Calculated properties

optB88-vdW//rev-vdW-DF2 gives CH2C(O)CHC(CH)O adsorbed on Ru(0001) already carrying 3.9 CO adsorbates per square nanometre (1.02 nm² cell) (remark: the same calculation in rev-vdW-DF2 missed its lab check on clean surfaces) a formation energy w.r.t. CH4(g) + H2O(g) + H2(g) of 4.84 eV and an adsorption energy difference from the bare surface (positive if weaker) of 0.10 eV.